DFT results

Calculations on the reaction tmm* → CH2CCH2* + CH2* on Al-terminated NiAl(100) (tmm: trimethylenemethane) with harmonic transition-state theory on RPBE//rev-vdW-DF2 yield a log10 of the forward rate constant in s⁻¹ (200 °C) of -8.2, a log10 of the forward rate constant in s⁻¹ (300 °C) of -4.4, a log10 of the forward rate constant in s⁻¹ (400 °C) of -1.7 and a log10 of the backward rate constant in s⁻¹ (300 °C, per site at unit coverages) of -3.9. Calculations on CH3OH* → CH2OH* + H* on Mo(321) precovered with 10.8 F/nm² (simulation cell of 1.11 nm² in the surface plane) with harmonic transition-state theory on optB88-vdW//rev-vdW-DF2 (remark: the same calculation in rev-vdW-DF2 missed its lab check on clean surfaces' barriers) yield a log10 of the forward rate constant in s⁻¹ (200 °C) of 1.7, a log10 of the forward rate constant in s⁻¹ (300 °C) of 3.6, a log10 of the forward rate constant in s⁻¹ (400 °C) of 5.0, a log10 of the backward rate constant in s⁻¹ (300 °C, per site at unit coverages) of 8.8 and a log10 of the reaction probability per collision from the gas (300 °C, if the layer doesn't block it) of -8.0. Calculations on the reaction TiCl4* → TiCl3* + Cl* on Al-terminated γ-TiAl(110) precovered with 8.8 H per nm² (simulation cell of 1.37 nm² in the surface plane) with harmonic transition-state theory on RPBE//rev-vdW-DF2 (remark: may be too fast, as any rise to the separated fragments isn't counted) yield a log10 of the forward rate constant in s⁻¹ (200 °C) of 8.9, a log10 of the forward rate constant in s⁻¹ (300 °C) of 9.7, a log10 of the forward rate constant in s⁻¹ (400 °C) of 10.2 and a log10 of the reaction probability per collision from the gas (300 °C, if the layer doesn't block it) of 0.0. Calculations on CH3C(CH2)CH2(ads) → CH2CCH2(ads) + CH3(ads) on η2-phase CuAl(001), Al/Cu-terminated, Miller indices referred to axes b < c < a with harmonic transition-state theory on optB88-vdW//rev-vdW-DF2 (remark: the same calculation in rev-vdW-DF2 missed its lab check on barriers) yield a log10 of the forward rate constant in s⁻¹ (200 °C) of -4.3, a log10 of the forward rate constant in s⁻¹ (300 °C) of -1.3, a log10 of the forward rate constant in s⁻¹ (400 °C) of 0.9 and a log10 of the backward rate constant in s⁻¹ (300 °C, per site at unit coverages) of -3.9. With harmonic transition-state theory on r2SCAN+rVV10//rev-vdW-DF2, we obtain for the reaction IrCl(CO)3* → IrCl(CO)2* + CO* on Si-terminated IrSi(011) (axes b < a < c) precovered with 7.6 Si per nm² (1.57 nm² cell) (remark: the same calculation in rev-vdW-DF2 missed its lab check on clean surfaces' barriers; an adsorbed state may be short-lived; it may split as it lands; only an estimate, as no saddle converged; may be too fast, as any rise to the separated fragments isn't counted) a log10 of the forward rate constant in s⁻¹ (200 °C) of 7.2, a log10 of the forward rate constant in s⁻¹ (300 °C) of 8.7 and a log10 of the forward rate constant in s⁻¹ (400 °C) of 9.7. With harmonic transition-state theory on optB88-vdW//rev-vdW-DF2, we obtain for the dissociation of adsorbed CH3C into adsorbed CH2C and H on the Co/Si-terminated CoSi2(110) surface (remark: the same calculation in rev-vdW-DF2 missed its lab check on barriers) a log10 of the forward rate constant in s⁻¹ (200 °C) of 2.2, a log10 of the forward rate constant in s⁻¹ (300 °C) of 3.9, a log10 of the forward rate constant in s⁻¹ (400 °C) of 5.2 and a log10 of the backward rate constant in s⁻¹ (300 °C, per site at unit coverages) of 8.2. With harmonic transition-state theory on r2SCAN+rVV10//rev-vdW-DF2, we obtain for the reaction MoH2Cp2* → MoH2(cyclo[CCHCHCHCH])(Cp)* + H* on Si-terminated tetragonal MoSi2(112) precovered with 6.1 Cl per nm² (simulation cell of 1.65 nm² in the surface plane) (remark: the same calculation in rev-vdW-DF2 missed its lab check on clean surfaces' barriers; the surface itself rearranges; includes a transfer of charge that depends on the cell, and is probably overstated; the layer rearranges into a higher form than its reference, and a lower one may exist; the search may have missed a lower arrangement of the layer; may include a further rebuilding of the surface; may be too fast, as any rise to the separated fragments isn't counted) a log10 of the forward rate constant in s⁻¹ (200 °C) of -6.1, a log10 of the forward rate constant in s⁻¹ (300 °C) of -2.9 and a log10 of the forward rate constant in s⁻¹ (400 °C) of -0.7. Calculations on the dissociation of adsorbed SiBrCl3 into adsorbed SiBrCl2 and Cl on Si/Ti-terminated C54 TiSi2(131) (a < b < c setting) with harmonic transition-state theory on r2SCAN+rVV10//rev-vdW-DF2 (remark: the same calculation in rev-vdW-DF2 missed its lab check on barriers) yield a log10 of the forward rate constant in s⁻¹ (200 °C) of 11.5, a log10 of the forward rate constant in s⁻¹ (300 °C) of 11.7, a log10 of the forward rate constant in s⁻¹ (400 °C) of 11.9, a log10 of the backward rate constant in s⁻¹ (300 °C, per site at unit coverages) of -10.7 and a log10 of the reaction probability per collision from the gas (300 °C) of 0.0. With harmonic transition-state theory on rev-vdW-DF2, we obtain for H transfer from adsorbed SiHCl3 to the Ni/Si-terminated NiSi(010) surface (unit cell with b < a < c) to give SiCl3* and H* (remark: this method missed its lab check on barriers) a log10 of the forward rate constant in s⁻¹ (200 °C) of 12.4, a log10 of the forward rate constant in s⁻¹ (300 °C) of 12.4, a log10 of the forward rate constant in s⁻¹ (400 °C) of 12.4, a log10 of the backward rate constant in s⁻¹ (300 °C, per site at unit coverages) of 7.6 and a log10 of the reaction probability per collision from the gas (300 °C) of 0.0. With harmonic transition-state theory on r2SCAN+rVV10//rev-vdW-DF2, we obtain for the reaction Ru(Me-amd)2(CO)2* → Ru(CH3NC(CH3)NCH2)(Me-amd)(CO)2* + H* on Ru(0001) precovered with 23.9 B per nm² (1.59 nm² cell, Me-amd: N,N'-dimethylacetamidinate) (remark: the same calculation in rev-vdW-DF2 missed its lab check on clean surfaces' barriers; the surface itself rearranges; the saddle has no imaginary mode on a rigid slab; the search may have missed a lower arrangement of the layer; may be too fast, as any rise to the separated fragments isn't counted) a log10 of the forward rate constant in s⁻¹ (200 °C) of 4.1, a log10 of the forward rate constant in s⁻¹ (300 °C) of 5.5 and a log10 of the forward rate constant in s⁻¹ (400 °C) of 6.4. Calculations on AlI2* → AlI* + I*, Al/Cu-terminated θ-CuAl2(101) with harmonic transition-state theory on optB88-vdW//rev-vdW-DF2 (remark: the same calculation in rev-vdW-DF2 missed its lab check on barriers) yield a log10 of the forward rate constant in s⁻¹ (200 °C) of 9.6, a log10 of the forward rate constant in s⁻¹ (300 °C) of 10.1, a log10 of the forward rate constant in s⁻¹ (400 °C) of 10.5 and a log10 of the backward rate constant in s⁻¹ (300 °C, per site at unit coverages) of 8.8. With harmonic transition-state theory on RPBE//rev-vdW-DF2, we obtain for the reaction ScBr3* + SiH3* → ScBr2* + SiH3Br* on Sc/Si-terminated ScSi(010) (axes c < a < b) (remark: no saddle, and the path may rise further) a log10 of the forward rate constant in s⁻¹ (200 °C, per site at unit coverages) of -10.8, a log10 of the forward rate constant in s⁻¹ (300 °C, per site at unit coverages) of -6.9, a log10 of the forward rate constant in s⁻¹ (400 °C, per site at unit coverages) of -4.1 and a log10 of the backward rate constant in s⁻¹ (300 °C, per site at unit coverages) of 8.3.